Formula; Space group; Case; Functional; Remark; Typical distance from Al to the nearest Al [Å]; Typical distance from Al to the nearest Zr [Å]; Typical distance from Zr to the nearest Zr [Å]
Al3Zr4; #191; antisite disorder, chemical long-range order 0.01 on a scale from 0 for random to 1 for ordered; DFT-PBEsol; "the lattice partly rebuilt itself on relaxing; a cell changed shape, which a film might not allow"; 2.65; 2.81; 2.93